Calculated properties

Within RS-DDH, In2Al6P5As3 (P3m1, #156) is found to have a calculated largest eigenvalue gap in the neighborhood of the Fermi level of 1.509 eV and a calculated E_LUMO − E_HOMO of 1.509 eV.